Simulation summary

Task: estimate the r²SCAN result for an O vacancy with added H near the interface of amorphous Al2O3 on amorphous SiO2 (0.6 Å into the amorphous Al2O3 from interface 1) (remark: one site in one model; one charge is only metastable; the glass itself may hold the carrier; includes a wider rearrangement of the stack; the same calculation in HSE06 missed its lab check).
Answer: E_t − E_v (+1/0), a-Al₂O₃ 4.94 eV